DFT results

We ran DFT (r2SCAN) on cubic CuSeS (No. 198) and found that its calculated density is 5.47 g/cm^3, its energy above the convex hull of competing phases is 53 meV/atom, its atomization energy per atom is 3.26 eV per atom and its D(E_F) is 0.53 per eV per atom.
We ran DFT (r2SCAN) on orthorhombic NaAuAl (No. 62) and found that its volume per atom is 19.9 Å^3/atom.